At the r2SCAN level, BaPtSr (Pnma, orthorhombic) shows a ΔHf of -0.65 eV per atom.